Calculated properties

## TiSi3O8 (C2)
rigid-ion Morse (force field) results
average volume per atom: 15.2 Å³/atom

## monoclinic In1 N2 Sc1 (C2/m), under biaxial strain of +0.8% in the (001) plane
PET-MAD-S 1.6 (machine-learned potential) results
average volume per atom: 12.1 Å³/atom